First-principles data

TASK run on interfacial As-vacancy–2H complex at the Al₂O₃/In₀.₅Ga₀.₅As(001) interface with As termination, interface 1 (Al₂O₃ on the upper As-terminated In₀.₅Ga₀.₅As(001) face), 1.1 Å into the In₀.₅Ga₀.₅As (remark: one site in one model; a metastable level in HSE06; the passivant doesn't stay bonded at the defect; its depth differs with its charge; the same calculation in HSE06 missed its lab check) finished: (+3/+2) charge transition level above the VBM of In₀.₅Ga₀.₅As = 0.15 eV